Calculated properties

Within r2SCAN meta-GGA, a defect pair of a zinc monovacancy and gallium substituting for zinc in ZnO (spin state with total moment 2 μB for defect charge +1 and 1 μB for defect charge 0) (remark: less sure for a partly filled level; one charge would lose its carrier to a band; such barriers missed their lab check, and real ones can be far lower) is found to have an activation barrier for capture of an electron at charge +1, Marcus model of 1.36 eV, an E_b,p (classical, CC diagram, q = 0 before capture) of 0.13 eV and a Marcus barrier for hole capture in charge state 0 of 0.13 eV.

Within PBEsol on HSE06 geometries, a defect pair of strontium substituting for hafnium and strontium substituting for hafnium in ferroelectric orthorhombic HfO2 (charge -1, spin 1/2, about C1 symmetry, nucleus: Sr with 8 O at 2.33 to 2.96 Å, part of the defect, 2.33 Å from the atom with the most spin) (remark: the electron may be partly the host's own; the isotropic part lacks core polarization) is found to have an isotropic hyperfine interaction constant A_iso for ⁸⁷Sr of -13.4 MHz and a dipolar hyperfine coupling constant T of ⁸⁷Sr (A∥ = a_iso + 2T) of -6.89 MHz.

Within ωB97X-D3(BJ), the gas-phase complex formed between Ga(CH3)3 and HN(CH3)2 before protolysis releases CH4 and leaves Ga(N(CH3)2)(CH3)2 (multiplicity: singlet) is found to have a H-C internuclear distance for the bond formed in going from reactants to products of 3.16 Å and a Mayer bond order of the H–C bond formed in the reaction of 0.00.

The O atom (of those within 4 Å) whose 1s level changes most at interstitial H (charge -1) in amorphous multicomponent oxide with In, Ga and Zn cations in a mole ratio of 2:1:1 was studied in LAK on r²SCAN geometries (remark: such values missed their lab check; a learned potential made the glass; some sites aren't minima in HSE06; some sites include a lasting rearrangement of the glass; most sites probably have a lower form), where its mean magnitude of the nuclear quadrupole coupling constant C_Q of ¹⁷O over the 4 sites bonded to 1 In, 1 Ga and 1 Zn equals 4.21 MHz.

Within r²SCAN+rVV10, the etch step (*O)3SiF + HF(g) + NH3(g) → (*O)2SiF2 + *OH + NH3(g) (HF breaking the Si-O back bond, with NH3 as the proton's relay) on a-SiO2 with a surface fluorine concentration of 4.1 at./nm² (at the Si atom initially bonded to one F (1.56 Å) and three O (1.61, 1.62, 1.64 Å), 1.64 Å bond cleaved, 1.45 nm² surface cell) (remark: one patch of a glass that a learned potential made; one site of one small amorphous model; the surface is metastable, as it has a lower form) is found to have a post-reaction outward dipole of the simulation cell minus that of the pre-reaction surface (any gas-phase product excluded) of 0.00 e Å.

a bilayer of GaSe-type Ga2SSe (S-Ga-Ga-Se from the bottom) on H-MoTe2 midway between AbA BaaB and AbA CbbC stacking (stacking listed bottom to top, anions in uppercase, layers strained to a common in-plane lattice constant) was studied in optB86b-vdW (remark: not checked against measurements), where its electrostatic potential of the top vacuum region relative to the bottom one equals 255.0 mV.

Within r²SCAN+rVV10, a parallel bilayer of GaSe-type AlSe on PtSe2 with its upper layer shifted 1/6 of the cell's long diagonal from AbC CaaC stacking (stacking letters from the bottom up, uppercase anions and lowercase cations, common strained lattice, AbC AbbA at a shift of 1/3) (remark: not checked against measurements) is found to have an energy relative to AbC AbbA stacking of 42.84 meV per unit cell, a vdW gap d_vdW (atomic plane to atomic plane) of 3.622 Å and an electrostatic potential of the top vacuum region relative to the bottom one of 136.0 mV.

Within r²SCAN ΔSCF on r²SCAN+rVV10 geometries, a C atom (in C16H40N4Ta, which has no bond to the surface; bonded to 2 H, N and C; one of 6 alike) of reacted Ta(NtBu)(NEt2)3 (turned into C16H40N4Ta (with H from the slab, with no bond to the surface)) on (0001) surface of ruthenium with every fcc hollow occupied by one hydrogen atom (surface coverage 0.63 nm⁻²) (remark: not checked against measurements; other products may be lower; the hole is probably overscreened in this small cell; a charge-transfer final state, so the main line may lie higher) is found to have a core-level C 1s binding-energy shift (relative to C bonded to 2 H, N and C in gaseous Ta(NtBu)(NEt2)3, a mean over 6 such atoms, after adding the adsorbate-free surface's work function) of 1.22 eV and a final-state (screening) part of the C 1s shift (relative to C bonded to 2 H, N and C in gaseous Ta(NtBu)(NEt2)3, a mean over 6 such atoms, after adding the adsorbate-free surface's work function) of -0.69 eV.

the reaction AlCpI2* → AlI2* + (Cp)* on Al/Rh-terminated RhAl(110) was studied in RPBE//rev-vdW-DF2 (remark: an adsorbate's ring lies on the surface, and has nearly left its metal; the barrier may be far too high, as the path may not begin at the reactant's lowest pose; only an estimate, as no saddle converged), where its transition-state energy relative to the adsorbed reactant equals 0.28 eV.

the reaction Mo((CH3)3CN)2Cl2* → Mo((CH3)3CN)Cl2* + (CH3)3CN* on Mo(110) precovered with 9.1 CO per nm² (lateral cell area: 1.75 nm²) was studied in harmonic transition-state theory on r²SCAN+rVV10//rev-vdW-DF2 (remark: the same calculation in rev-vdW-DF2 missed its lab check on clean surfaces' barriers; the surface itself rearranges; the layer rearranges into a higher form than its reference, and a lower one may exist; it may split as it lands; a ligand has nearly left the adsorbed molecule; the barrier may be far too high, as the path may not begin at the reactant's lowest pose; only an estimate, as no saddle converged; may be too fast, as any rise to the separated fragments isn't counted), where its log10 of the forward rate constant in s⁻¹ at 200 °C equals -6.4, its log10 of the forward rate constant in s⁻¹ at 300 °C equals -2.7 and its log10 of the forward rate constant in s⁻¹ at 400 °C equals -0.2.

A Ga atom (bonded to 4 O; 2.55 Å from the defect) at interstitial H (charge +1; as a hydroxyl; nearest metals Zn at 2.4 Å, Ga at 2.5 Å, In at 2.7 Å, In at 2.7 Å and In at 3.0 Å) in amorphous multicomponent oxide with In, Ga and Zn cations in a mole ratio of 5:1:6 was studied in r2SCAN meta-GGA (remark: not checked against measurements; a learned potential made the glass; includes a lasting rearrangement of the glass; without the cell's charged background, about 0.2 eV higher per unit of positive charge; with the core hole its sign may differ), where its initial-state Ga 1s core-level binding energy shift relative to the Ga average in the defect-free film equals -0.01 eV and its initial-state Ga 1s core-level binding energy shift relative to the same atom in the defect-free structure equals 0.01 eV.

Within r2SCAN meta-GGA, the recoil ejection of H from the surface of Ge(111) surface with every top-layer atom capped by a single H (outermost H coordinated to 1 Ge of the surface, kicked straight out along the normal, lateral cell area 1.25 nm², 0 K) is found to have a H–Ge bond length to the surface before the recoil of 1.55 Å and a net Bader charge of the kicked hydrogen atom prior to recoil of -0.28 e.

Palladium substituting for zirconium in baddeleyite (ZrO2) (charge -3, spin 1/2, about C1 symmetry, nucleus: O with 3 Zr at 2.12 to 2.17 Å and 1 Pd at 2.26 Å, 2.26 Å from the atom with the most spin) was studied in r²SCAN on HSE06 geometries (remark: the sign means little, as η is near 1), where its eQV_zz/h at the ¹⁷O nucleus equals 1.30 MHz.

Within transition-state theory on r²SCAN+rVV10, the etch step (*C)3CH + HF(g) → (*C)2CHF + *CH (HF breaking the C-C back bond) on fully H-terminated diamond(111) (1 ML, one H per top-layer C) (0.88 nm² slab model) (remark: this method missed its lab check on barriers) is found to have a log10 of the reaction rate per free site in s⁻¹ from the gas phase at 1 Torr and 25 °C of -89.3, a log10 of the reaction rate per free site in s⁻¹ from the gas phase at 1 Torr and 250 °C of -49.8, a log10 of the reaction rate per free site in s⁻¹ from the gas phase at 1 Torr and 600 °C of -28.7 and a log₁₀[k(25 °C)/s⁻¹] for reaction from the adsorbed complex of -83.5.

Within r²SCAN with half a core hole, an O atom (neighbours Zn at 1.96 Å (which has 4 O), Zn at 1.97 Å (4 O), Zn at 2.08 Å (4 O), Zn at 2.18 Å (3 O); 2.72 Å from the defect) at an O vacancy (charge 0; the missing O was bonded to 4 Zn; nearest metals Zn at 1.4 Å, Zn at 1.7 Å, Zn at 2.1 Å, Zn at 2.5 Å and Zn at 3.6 Å) in non-crystalline In-Zn oxide of metal composition In:Zn = 1:5 (broadened by 1 eV, energy scale aligned to the experimental peak of ZnO) (remark: not checked against measurements; a learned potential made the glass) is found to have an O K-edge absorption cross section at the 1st of 2 peaks of 1.32 Mb and a peak absorption cross section at the oxygen K edge (2nd peak out of 2) of 0.62 Mb.

Within HISS, an As vacancy with added N near the interface of Al2O3 on As-terminated GaAs(001) (0.7 Å into the GaAs from interface 1, the upper As-terminated (001) face of GaAs against Al2O3) (remark: one site in one model; the same calculation in HSE06 missed its lab check) is found to have an E(+1/0) − E_V, with E_V of GaAs of 0.08 eV.

An ordered monolayer of the carboxylic acid C7H6O2 (R-COOH → RCOO* + ½ H2, R = phenyl) on bare Ta(110) was studied in BEEF-vdW on rev-vdW-DF2 geometries (remark: this kind of calculation missed its lab check; at one density or more, a carboxylate has bent over, and binds through its carbon too), where its packing density with the lowest energy per molecule among 3.72, 4.35 and 5.21 equals 3.72 molecules/nm².

N on Si's site with added H near the interface of pseudomorphic Si0.75Ge0.25 on Si(001) (at a depth of 0.3 Å in the Si0.75Ge0.25 from interface 1) was studied in TASK (remark: one site in one model; one charge is only metastable; the passivant doesn't stay bonded at the defect; the same calculation in HSE06 missed its lab check), where its E(+1/0) − E_V, with E_V of Si0.75Ge0.25 equals -0.66 eV and its E(0/-1) − E_V, with E_V of Si0.75Ge0.25 equals 1.18 eV.

Within rev-vdW-DF2, an ordered monolayer of the alcohol C18H38O (R-OH → RO* + H*, R = octadecyl, H* on a surface anion) on bare (10-10) surface of AlN (areal density 4.32 nm⁻², 2-molecule supercell) (remark: this kind of calculation missed its lab check; such tilts were far too large) is found to have an average chain tilt angle with respect to the surface normal of 43 degrees.

H ingress at the Si-terminated (021) face of ZrSi2 (axes c < a < b, 1.6 H atoms/nm², from its most stable site up to 2.58 Å deep to that 2.58 to 5.16 Å deep, no tunneling) was studied in BEEF-vdW + harmonic transition-state theory on rescaled rev-vdW-DF2 geometries and vibrations (remark: not checked against measurements), where its log10 of the rate coefficient in 1/s at 200 °C equals 7.6, its log10 of the rate coefficient in 1/s at 300 °C equals 8.6 and its log10 of the rate coefficient in 1/s at 400 °C equals 9.3.

ZnO, layered hexagonal, buckling suppressed by constraint, Be dopant on 8.33% of cation sites (in-plane cell vectors of the wurtzite phase's (0001) plane scaled by -1% biaxial strain, one special quasi-random Zn44Be4O48 cell) was studied in DFT (PBEsol) (remark: the same calculation in HSE06 missed its lab check), where its calculated bandgap energy (counting any defect levels) equals 1.10 eV.

Within r2SCAN meta-GGA, a Si dangling bond (backed by two Si and one Ge, a centre of the Pb family) near the interface of SiO2 on Si0.5Ge0.5(001) strained to Si (0.9 Å into the Si0.5Ge0.5 from interface 1, total charge 0, reaction: Si• + HF → Si-F + H) (remark: one path at one site in one model; an end point may not be fully relaxed; not checked against measurements) is found to have a reaction energy for infinitely separated reactants and products of 0.26 eV.

An O atom (bonded to C, and to 2 La of the surface) of intact adsorbed acetic acid on hydroxyl-covered hexagonal La2O3(0001) bearing 10.0 OH groups per square nanometer (surface coverage 0.83 nm⁻²) was studied in r²SCAN ΔSCF on r²SCAN+rVV10 geometries (remark: its lab check passed, but had no case like this; one of several forms of this termination; the surface is metastable, as it has a lower form; the substrate's O line converged slowly; at best metastable, as a reacted form is lower; a bond of the surface opens), where its O 1s core-level shift excluding final-state screening, relative to the same line of the substrate equals 0.84 eV.

Within harmonic transition-state theory on r²SCAN+rVV10//rev-vdW-DF2, HI* → H* + I* on Si-terminated NiSi2(111) with 6.9 I/nm² preadsorbed (lateral cell area: 1.15 nm²) (remark: the same calculation in rev-vdW-DF2 missed its lab check on clean surfaces' barriers; an adsorbed state may be short-lived) is found to have a log10 of the forward rate constant in s⁻¹ at 200 °C of 7.0, a log10 of the forward rate constant in s⁻¹ at 300 °C of 7.9 and a log10 of the forward rate constant in s⁻¹ at 400 °C of 8.6.

An oxygen monovacancy in rutile TiO2 (spin state with total moment 1 μB for defect charge +1 and 2 μB for defect charge 0) was studied in HISS (remark: depends on the cell's size; such values missed their lab check), where its E_abs for electron photoemission to the conduction band from q = 0 (vertical) equals 1.84 eV.

Within HSE06 hybrid DFT, a defect pair of silicon on the hafnium site and silicon on the hafnium site in HfSiO4 [I41/amd] (charge +2, spin 1, about C1 symmetry, nucleus: O with 1 Si at 1.59 Å and 1 Hf at 2.08 Å, 3.07 Å from the atom with the most spin) is found to have an isotropic hyperfine parameter a for ¹⁷O of -11.8 MHz, a ¹⁷O anisotropic hfi parameter (A∥ − a)/2 of -2.06 MHz, an eQV_zz/h at the ¹⁷O nucleus of -3.26 MHz, a quadrupolar asymmetry parameter η_Q of 0.12, a Voronoi spin population of the atom of 0.029 electrons and a s-orbital spin population in the atom's PAW sphere of 0.003 electrons.

Within r²SCAN on HSE06 geometries, a defect pair of the hydrogen interstitial and a boron monovacancy in zinc-blende BN (charge +1, spin 3/2, about C3v symmetry, nucleus: N with 4 B at 1.56 to 1.57 Å, 2.41 Å from the atom with the most spin, mean of 6 alike) (remark: a state with opposed spins is lower; not HSE06's ground state) is found to have a ¹⁴N nuclear quadrupole coupling constant of 0.37 MHz and a Voronoi spin population of the atom of 0.054 electrons.

Within r2SCAN meta-GGA, vacancy-assisted gallium migration in TaC [Fm-3m] (substitutional on the C site, paired with a C vacancy, chemical potentials limited by the elemental phases or spontaneous vacancy formation, competing compounds neglected) (remark: this method missed its lab check; diffusion in real samples may be far faster) is found to have a Ta-rich activation energy for diffusion via equilibrium vacancies of 3.31 eV and a C-rich activation energy for diffusion via equilibrium vacancies of 3.94 eV.

Within PBEsol on r²SCAN geometries, cadmium substituting for molybdenum in Mo3Si [Pm-3n] (remark: not checked against measurements) is found to have a Cd impurity formation energy, referenced to bulk Cd and bulk Mo of 3.34 eV.

A hydroxyl's H at interstitial H (charge +1) in amorphous multicomponent oxide with In, Ga and Zn cations in a mole ratio of 10:1:1 was studied in r2SCAN meta-GGA (remark: such values missed their lab check, which had only other elements; a learned potential made the glass; some sites aren't minima in HSE06; some sites include a lasting rearrangement of the glass), where its mean ²H abs(C_Q), 13 sites whose O is bonded to 3 In equals 0.233 MHz.

the aqueous conversion of [ReO3(C2H4O2)(OH)] (trigonal bipyramidal, singlet, ligand bound by 1 carboxyl O, protonated at carboxyl O) to [ReO3(C2H3O2)(H2O)] (octahedral, singlet, ligand bound by 2 carboxyl O) (balanced by liquid water; ligand, in any protonation state: acetate) was studied in ωB97M-V/SMD//B3LYP-D4 with 12 explicit outer waters and a learned potential's vibrations (remark: not checked against measurements; unsure by about 10 kJ/mol), where its change in standard Gibbs free energy at 25 °C equals 4.0 kJ/mol.

An O atom (bonded to 2 In and 2 Zn; 3.35 Å from the defect) at an O vacancy holding one H (charge -1; as H on metal; the missing O was bonded to 2 In and 2 Zn; nearest metals Zn at 2.1 Å, In at 2.2 Å, In at 2.3 Å, Zn at 2.8 Å and Zn at 3.0 Å) in amorphous In-Zn oxide (In:Zn = 1:3) was studied in r2SCAN meta-GGA (remark: such values missed their lab check; a learned potential made the glass; it may ionize in a larger cell; metals trap two of the electrons, and in HSE06 such forms are almost never as stable as charge +1), where its ¹⁷O C_Q equals 3.62 MHz and its η_Q equals 0.42.